Computed values

HISS predicts that a sheet of Hf3S4Se2 (remark: doubtful) has an electron affinity of 4.78 eV.
PET-OMat-S (machine-learned potential) gives ordered VSe0.25S0.75 [Pm, #6] a shear modulus (Hill average) of 75.91 GPa, a Young's modulus (Hill average) of 188.5 GPa, a highest zone-centre vibration of the computed cell of 380.3 cm⁻¹, an energy of mixing from VS and VSe in the Pnma structure of 11.73 meV/atom, a Poisson's ratio (Hill average) of 0.242 and a longitudinal speed of sound in a polycrystal of 6.340 km/s.
HSEsol gives a neutral Rh antisite on the Nb site (Rh_{Nb}) in NbRh5Si (niobium rhodium silicide) [P4/mmm, #123] (cell size N_atoms = 28) a density of states within about 0.4 eV of the Fermi level of 0.618 states/eV per atom.
GGA-PBEsol gives Ba3EuTi4O10 (barium europium titanium oxide) [I4/mmm, #139] a density of states within about 0.4 eV of the Fermi level of 0.683 states/eV per atom, a spin polarisation near the Fermi level of 46.09 %, a largest spin moment on one atom of 6.717 μB and an energy of mixing from Ba2Ti2O5 and Eu2Ti2O5 in the P4/mmm structure of 21.38 meV/atom.
HSE gives the (110) surface plane of intermetallic Y2CuGa [Fm-3m, #225] (d_slab = 9.9 Å) (remark: doubtful) a density of states within about 0.2 eV of the Fermi level of 0.527 states/eV per atom.
HSE gives the (100) surface plane of intermetallic BaPdSn3 [I4mm, #107] (d_slab = 7.3 Å) (remark: doubtful: it includes the strain energy of another functional's geometry) a surface energy of 0.65 J/m2.
r²SCAN gives intermetallic Ti4W [P2_1/m, #11] a formation energy of 0.05 eV/atom.
HSE gives the (100) surface plane of intermetallic YRhBi2 [P4/nmm, #129] (d_slab = 11.3 Å) (remark: doubtful) a density of states within about 0.2 eV of the Fermi level of 0.387 states/eV per atom.
r²SCAN gives a Cl atom occupying a Te lattice site (Cl_{Te}) in ordered HgSe0.5Te0.5 [P-4m2, #115] (12.5% Cl substitution) a lattice constant a of 4.525 Å, a lattice constant c of 12.73 Å, a mean distance from the doped site to its 4 nearest neighbours of 2.990 Å and a change in volume per atom of 0.381 %.
r²SCAN predicts that the (001) surface plane of intermetallic V3Cr2 [I4/mmm, #139] (d_slab = 21.8 Å) has a mean distance to the nearest neighbour of 2.470 Å, a distance between the film's outermost nuclei of 20.05 Å and a shortest distance between two atoms of 2.407 Å.
PET-OMat-S (machine-learned potential) gives a neutral Ge antisite on the Sn site (Ge_{Sn}) (next to 1 Si and 3 Sn) in Sn3Ge7Si2 [P3m1, #156] (36-atom cell, chemical potentials of the pure elements) a formation energy of -0.35 eV.
GGA-PBEsol gives substitutional Ag (Ag_{Ir}) in Ir (sublattice concentration 1/27) a substitution energy of 1.71 eV.
HSE gives Mg3PtPd2 [P4/mmm] a calculated band gap of 0.00 eV.
rVV10 predicts that YBiO2I2 [P4mm] has a volume of 24.8 Å³/atom.
HSE predicts that intermetallic Sr2MgGa3Sn4 [P-4m2, #115] has a density of states within about 0.4 eV of the Fermi level of 0.288 states/eV per atom.
HSE12s gives Ti12C3ON2 [Cmm2, #35] a density of states within about 0.4 eV of the Fermi level of 0.372 states/eV per atom.
GGA-PBEsol predicts that the (110) surface plane of intermetallic Fe2CoPt2Ni [P4mm, #99] (d_slab = 5.6 Å) (remark: doubtful) has a spin polarisation near the Fermi level of -61.27 %.
r²SCAN gives the (10-10) surface plane of intermetallic Sc3Pt2Sn3 [P-62m, #189] (d_slab = 6.4 Å) a mean distance to the nearest neighbour of 2.744 Å, a distance between the film's outermost nuclei of 4.801 Å and a shortest distance between two atoms of 2.689 Å.
mTASK gives the (101) surface plane of intermetallic Ti4CoSn [P4/mcc, #124] (d_slab = 8.0 Å) a calculated band gap of 0.00 eV.
HSE06+D3 predicts that a freestanding sheet of ScI3 (scandium iodide) [R-3, #148] (N = 4 layers) has a calculated smallest direct gap of 3.419 eV.
WC predicts that the (001) surface of Pd4Au3In2 [C2/m] (8.3 Å film) (remark: doubtful) has a density of states within about 0.2 eV of the Fermi level of 0.364 states/eV per atom.
r²SCAN predicts that Zn4O3S [I-42m, #121] has a lattice constant a of 4.792 Å, a lattice constant c of 9.386 Å, a density of 5.263 g/cm³, a mean distance to the nearest neighbour of 2.026 Å and a shortest distance between two atoms of 1.985 Å.
GGA-PBEsol gives a thin film exposing the (100) face of SrZnAsF (thickness ≈ 8 Å) an ionization potential of 3.66 eV.
rev-vdW-DF2 gives TiPt3Te8 (titanium platinum telluride) [P-3m1, #164] a density of states within about 0.4 eV of the Fermi level of 0.548 states/eV per atom.